vapor-phase elimination of atomic Cl from SiH2FCl to give SiH2F | CCSD(T)//ωB97X-D3(BJ) (remark: not checked against measurements) | bond dissociation energy at 0 K 4.89 eV